First-principles data

## Pd3Na2H8 [Cmmm, No. 65]
r2SCAN meta-GGA results
Bader charge on H: -0.23 e

## LiAsH2 [P-421m]
r2SCAN meta-GGA results
Bader charge on H: -0.26 e

## RhNaH6 [Amm2, No. 38]
r2SCAN meta-GGA results
Bader charge on H: -0.19 e

## KGeH3 (potassium germyl) [R3m, No. 160]
r2SCAN meta-GGA results
Bader charge on H: -0.43 e

## Cs2RhPdH6 [Fm-3m]
r2SCAN meta-GGA results
Bader charge on H: -0.32 e

## Li3RhH6 [P21/c]
r2SCAN meta-GGA results
Bader charge on H: -0.47 e

## RhPd2H5 [P3m1]
r2SCAN meta-GGA results
Bader charge on H: -0.13 e

## PtMgH6 [R-3, No. 148]
r2SCAN meta-GGA results
Bader charge on H: -0.32 e